{"formula": "Bi2NbCs7Sb2", "sg": "Pmn21", "xc": "r²SCAN+rVV10", "shear modulus [GPa]": 4, "Young's modulus [GPa]": 12}
{"formula": "Cu3Tb3Sb4", "sg": "I-43d", "xc": "r2SCAN", "shear modulus [GPa]": 56, "Young's modulus [GPa]": 137}